Calculated properties

1. KNa2Au3P2 [R-3m], +4.5% shear, axes [1-100] and [0001]: r²SCAN+SOC strain energy 2.635 meV per atom, shear stress τ 0.818 GPa
2. ZrSe2Br2 [C2/m], -3.6% isotropic strain within the (001) plane: MACE-MPA-0+D3(BJ) (machine-learned potential) (remark: doubtful: it relaxed to a cell whose proportions differ from the given one's by over 8%) strain energy 19.57 meV per atom, average in-plane stress (tensile positive) -3.311 GPa
3. BeZn4SeTe4 [Imm2], +1% isotropic strain within the (100) plane: DFT-PBEsol strain energy 1.702 meV per atom, average in-plane stress (tensile positive) 1.058 GPa
4. Hf2GaN [P63/mmc], +1.5% [1-100] uniaxial strain, lateral dimensions fixed: GAM strain energy 3.008 meV per atom, tension-positive uniaxial stress 4.311 GPa